{"compound": "NiAgGaAl", "space_group": "F-43m", "method": "r2SCAN+rVV10", "volume [Å³/atom]": 14}